DFT results

the YAgAl(10-10) surface (P-62m, no. 189) (6.2 Å film) was studied in DFT (r2SCAN), where its surface energy equals 1.4 J/m2.
Within PET-MAD-S 1.6 (machine-learned potential), the YPdZn(10-10) surface (P-62m, no. 189) (18.7 Å film) is found to have a surface energy of 1.5 J/m2.
the NiAuSnBi(11-20) surface (P3m1, no. 156) (8.4 Å film) was studied in DFT (r2SCAN), where its surface energy equals 0.8 J/m2.
Within r2SCAN+D3(BJ)+SOC, the (001) surface of MgLa3Al (Cmcm) (8.2 Å film) is found to have a surface energy of 0.9 J/m2.
the Sc4Ru2ZnGa(11-20) surface (R-3m, no. 166) (11.4 Å film) was studied in PET-MAD-S 1.6 (machine-learned potential), where its surface energy equals 1.6 J/m2.
the Mo2RhNi(100) surface (I4/mmm, no. 139) (7.5 Å film) was studied in DFT (PBEsol), where its surface energy equals 2.9 J/m2.
Within DFT (PBEsol), the (100) surface of CaTiN2 (Pmmn) (3.6 Å film) is found to have a surface energy of 1.2 J/m2.
Within DFT (LDA), the RhPd(0001) surface (P-3m1, no. 164) (8.9 Å film) (remark: doubtful: it includes the strain energy of another functional's geometry) is found to have a surface energy of 1.8 J/m2.
the Sc2O(11-20) surface (P-3m1, no. 164) (4.8 Å film) was studied in DFT (LDA) (remark: doubtful: it includes the strain energy of another functional's geometry), where its surface energy equals 1.7 J/m2.
Within DFT (PBEsol), the ScZr5Rh6(010) surface (Cmmm, no. 65) (6.9 Å film) is found to have a surface energy of 1.7 J/m2.
Within DFT (LDA), the Zn3SeTe2(10-10) surface (P63mc, no. 186) (3.6 Å film) (remark: doubtful: it includes the strain energy of another functional's geometry) is found to have a surface energy of 0.4 J/m2.
the Cu2ZnSiS3Se(010) surface (Cm, no. 8) (14.8 Å film) was studied in r2SCAN+D3(BJ) (remark: doubtful: it includes the strain energy of another functional's geometry), where its surface energy equals 0.8 J/m2.
Within BEEF-vdW, the ScCr6Ge6(10-11) surface (P6/mmm, no. 191) (7.6 Å film) (remark: doubtful: it includes the strain energy of another functional's geometry) is found to have a surface energy of 1.6 J/m2.
Within DFT (PBEsol), the caesium metavanadate(010) surface (Pbcm, no. 57) (12.1 Å film) is found to have a surface energy of 0.2 J/m2.
the RuBiO4(001) surface (P21/c, no. 14) (7.3 Å film) was studied in DFT (PBEsol), where its surface energy equals 0.6 J/m2.
the SrNiH6(11-20) surface (R-3m, no. 166) (11.6 Å film) was studied in DFT (r2SCAN), where its surface energy equals 0.7 J/m2.
the AgHg2AlSe4(100) surface (I-42m, no. 121) (15.0 Å film) was studied in hybrid DFT (HSE06), where its surface energy equals 0.3 J/m2.
Within SevenNet-0 (machine-learned potential), the (10-10) surface of TaCrN (P31m) (17.5 Å film) is found to have a surface energy of 1.9 J/m2.
the Sc2MnRh3(100) surface (Cmmm, no. 65) (8.7 Å film) was studied in DFT (PBEsol), where its surface energy equals 2.0 J/m2.
The (010) surface of Ti2Ta2Zn (Fmmm) (8.7 Å film) was studied in HISS (remark: doubtful: it includes the strain energy of another functional's geometry), where its surface energy equals 2.2 J/m2.
the AcTlSe2(11-20) surface (R-3m, no. 166) (13.5 Å film) was studied in BEEF-vdW (remark: doubtful: it includes the strain energy of another functional's geometry), where its surface energy equals 0.6 J/m2.
Within hybrid DFT (HSE06), the Ti2Rh(001) surface (I4/mmm, no. 139) (14.5 Å film) (remark: doubtful: it includes the strain energy of another functional's geometry) is found to have a surface energy of 3.1 J/m2.
Within DFT (LDA), the RuIr5(100) surface (Cmmm, no. 65) (3.8 Å film) (remark: doubtful: it includes the strain energy of another functional's geometry) is found to have a surface energy of 4.0 J/m2.
the Y2AuP2O(110) surface (C2/m, no. 12) (11.5 Å film) was studied in hybrid DFT (HSE06) (remark: doubtful: it includes the strain energy of another functional's geometry), where its surface energy equals 1.2 J/m2.
Within hybrid DFT (HSE06), the LiBeAs(11-20) surface (P63mc, no. 186) (7.7 Å film) is found to have a surface energy of 0.8 J/m2.
Within BEEF-vdW, the SrPtO3(110) surface (Cmcm, no. 63) (6.1 Å film) (remark: doubtful: it includes the strain energy of another functional's geometry) is found to have a surface energy of 1.2 J/m2.
Within DFT (PBEsol), the (11-20) surface of BeZn3Se4 (R3m) (9.7 Å film) is found to have a surface energy of 0.4 J/m2.
Within PET-OMat-S (machine-learned potential), the Rb2AgNbS4(100) surface (Fddd, no. 70) (7.3 Å film) is found to have a surface energy of 0.8 J/m2.
the YAgAl4Ge2(11-20) surface (R-3m, no. 166) (8.4 Å film) was studied in MACE-MPA-0 (machine-learned potential), where its surface energy equals 0.8 J/m2.
Within SevenNet-0 (machine-learned potential), the Fe4ZnGa(110) surface (C2/m, no. 12) (10.5 Å film) is found to have a surface energy of 2.1 J/m2.
Within DFT (r2SCAN), the Ti2CrZn(110) surface (P4/mmm, no. 123) (4.3 Å film) is found to have a surface energy of 2.1 J/m2.
Within DFT (PBEsol), the (110) surface of LaSb (P4/mmm) (17.5 Å film) is found to have a surface energy of 0.8 J/m2.